DFT results

Task: estimate the PBE+D3(BJ) result for antimony sulfide bromide [Pnma] (-1.2% equibiaxial strain in (100)).
Answer: electron effective mass m* 0.37 m0